Calculated properties

EAM (force field) run on tetragonal WPt4Cu3 in I4/mmm finished: Hill-averaged shear modulus GH = 54.71 GPa, modulus of elasticity (Hill average) = 150.8 GPa, elastic constant C11 = 237.5 GPa, elastic constant C12 = 188.6 GPa, elastic constant C13 = 188.8 GPa, elastic constant C33 = 243.6 GPa
rev-vdW-DF2 run on Sn2TeO6 in P-31m finished: Hill-averaged shear modulus GH = 32.22 GPa, modulus of elasticity (Hill average) = 81.24 GPa, elastic constant C11 = 255.2 GPa, elastic constant C12 = 74.93 GPa, elastic constant C13 = 15.98 GPa
PET-OMat-S (machine-learned potential) run on triclinic Ga2In2Te5Se in P1 finished: Hill-averaged shear modulus GH = 12.63 GPa, modulus of elasticity (Hill average) = 31.10 GPa, Hill-averaged Poisson ratio = 0.232, polycrystalline longitudinal sound velocity = 2.627 km/s, S-wave velocity of the polycrystalline material = 1.552 km/s, Debye characteristic temperature from elastic data = 157.4 K
EAM (force field) run on rhombohedral Au2Ag3 in R-3m finished: Hill-averaged shear modulus GH = 33.16 GPa, modulus of elasticity (Hill average) = 91.24 GPa, elastic constant C11 = 187.3 GPa, elastic constant C12 = 106.2 GPa, elastic constant C13 = 85.18 GPa, elastic constant C33 = 177.7 GPa
DFT-r2SCAN run on BaMoO4 in I41/amd finished: Hill-averaged shear modulus GH = 12.80 GPa, modulus of elasticity (Hill average) = 35.73 GPa, elastic constant C11 = 102.1 GPa, elastic constant C12 = 19.46 GPa, elastic constant C13 = 35.23 GPa
PET-OMat-S (machine-learned potential) run on Ti4FeAl5 in P4/mmm finished: Hill-averaged shear modulus GH = 70.49 GPa, modulus of elasticity (Hill average) = 175.8 GPa, elastic constant C11 = 190.4 GPa, elastic constant C12 = 71.00 GPa, elastic constant C13 = 90.28 GPa, elastic constant C33 = 158.4 GPa
PET-MAD-S 1.6 (machine-learned potential) run on tetragonal Sr2BaPBi in P4/mmm finished: Hill-averaged shear modulus GH = 21.87 GPa, modulus of elasticity (Hill average) = 52.51 GPa, elastic constant C11 = 76.91 GPa, elastic constant C12 = 8.52 GPa, elastic constant C13 = 4.23 GPa, elastic constant C33 = 75.45 GPa
MACE-MPA-0 (machine-learned potential) run on Sr2LuIn3O8 in R-3m finished: Hill-averaged shear modulus GH = 32.76 GPa, modulus of elasticity (Hill average) = 89.68 GPa, elastic constant C11 = 172.0 GPa, elastic constant C12 = 91.06 GPa, elastic constant C13 = 78.66 GPa, elastic constant C33 = 183.5 GPa